Calculated properties

intermetallic V2Co in I4/mcm, No. 140, using the Ta2Co cell parameters | HSE06 | calculated band gap 0.0 eV
intermetallic LaNb2Ru3 in P4/mmm, No. 123 | HSE03 | calculated band gap 0.0 eV